Crystal; Symmetry; Case; Theory; Share of the mode's kinetic energy (on the defect's B); Share of the mode's kinetic energy (on an O 1.37 Å from the defect's B, the higher in share of 2 such); Share of the mode's kinetic energy (on an O 1.37 Å from the defect's B, the lower in share of 2 such); Angle of the motion from the c axis (for the defect's B) [degrees]
α-quartz silicon(IV) oxide; P3221, no. 154; P_Si–B_Si center, charge 0, C1 symmetry, local vibrational mode: the highest of 6; DFT-r2SCAN; 0.51; 0.23; 0.11; 55